Task: estimate the r2SCAN meta-GGA result for the (11-20) surface of Y2SiSe (R-3m) (10.1 Å film).
Answer: mean distance to the nearest neighbour 2.839 Å, distance between the film's outermost nuclei 8.498 Å and shortest distance between two atoms 2.736 Å

Q: What does HISS give for a (001)-oriented slab of MgTaGe (approximately 14 Å thick, indexed in the ordered unit cell, with Al on the outermost Mg sites) (remark: doubtful)?
A: The work function is 4.4 eV.

Q: What does PBEsol+DMFT give for a (0001) slab of Pd3Te2 (R32) (t_film = 5.3 Å)?
A: The largest lasting moment of a d shell in the paramagnet is 0.038 μB, the largest instantaneous moment of a d shell is 0.709 μB and the mass enhancement of the quasiparticles is 1.056.

Q: What does HSE06 hybrid DFT give for Ca substituting for In in InSiTe3 (P-31m) (1 in 6) (remark: doubtful: it includes the strain energy of another functional's geometry)?
A: The substitution energy is -1.6 eV.

Task: estimate the HSE06 hybrid DFT result for SrCa4Au2 (P21/m) (remark: doubtful: it includes the strain energy of another functional's geometry).
Answer: formation energy -0.4 eV/atom

Q: What does DFT (PBEsol) give for a (100) slab of Y2Pt2In (P4/mbm) (t_film = 7.7 Å) (remark: doubtful)?
A: The density of states within about 0.2 eV of the Fermi level is 0.696 states/eV per atom.

Q: What does rev-vdW-DF2 give for a freestanding sheet of PuOI (P4/nmm) (2L)?
A: The largest spin moment on one atom is 4.996 μB.

Task: estimate the BEEF-vdW result for VIrCuGa (F-43m).
Answer: computed band gap 0.0 eV

Q: What does r2SCAN meta-GGA give for a neutral copper vacancy (next to 4 Au and 8 Cu) in AuCu4 (Immm) (Cu-rich environment, 35 atoms per supercell)?
A: The formation energy is 0.8 eV.

Q: What does r2SCAN+D3(BJ)-ATM give for a (10-10) slab of MgPd3Au3 (P63/m) (t_film = 12.8 Å)?
A: The surface energy is 1.5 J/m2.

Task: estimate the DFT (PBEsol) result for K2SnBr4 (C2/m).
Answer: transverse speed of sound in a polycrystal 1.414 km/s and elastic Debye temperature 144.3 K

Task: estimate the EV93 result for a freestanding sheet of ZrTeS4 (P2/m) (4L).
Answer: ionization potential 5.6 eV

Task: estimate the r2SCAN meta-GGA result for CoTiRhSe4 (Cm).
Answer: lattice constant a 13.23 Å, lattice constant b 3.647 Å, lattice constant c 6.090 Å, density 6.668 g/cm³, mean distance to the nearest neighbour 2.462 Å and β of the conventional cell 117.1 °

Q: What does DFT (PBEsol) give for thallium incorporated on the tin sublattice in Cs2SrSn2S4 (C2/m) (1-in-6 replacement)?
A: The substitution energy is 0.6 eV.

Task: estimate the DFT (PBEsol) result for Ti4IrRh (P4/mmm).
Answer: density of states within about 0.2 eV of the Fermi level 0.420 states/eV per atom, shear modulus (Hill average) 98.31 GPa, Young's modulus (Hill average) 250.9 GPa, elastic constant C11 317.8 GPa, elastic constant C12 126.2 GPa and elastic constant C13 133.8 GPa

Q: What does PET-OMAD-S (machine-learned potential) give for Hf3ZrPt4Pd8 (I4/mmm)?
A: The shear modulus (Hill average) is 96.50 GPa, the Young's modulus (Hill average) is 248.6 GPa, the highest zone-centre vibration of the computed cell is 192.9 cm⁻¹, the energy of mixing from HfPtPd2 and ZrPtPd2 in the P4/mmm structure is -0.426 meV/atom, the Poisson's ratio (Hill average) is 0.288 and the longitudinal speed of sound in a polycrystal is 4.645 km/s.